First-principles data

formula & case & functional & remark & NQCC C_Q for ¹⁷O [MHz] & electric-field-gradient (EFG) asymmetry η \\
\hline
amorphous InGaZnO$_4$ & O atom (bonded to 1 In, 1 Ga and 1 Zn; 3.46 Å from the defect) at interstitial H (charge +1; as a hydroxyl; nearest metals Zn at 2.3 Å, Zn at 2.4 Å, Zn at 2.5 Å, In at 2.5 Å and In at 2.7 Å) & r²SCAN & such values missed their lab check; a learned potential made the glass & 3.89 & 0.56 \\